First-principles data

At the r²SCAN level, Pt$_{4}$CoMn$_{4}$Fe in Amm2 shows a calculated E$_{gap}$ of 0.00 eV.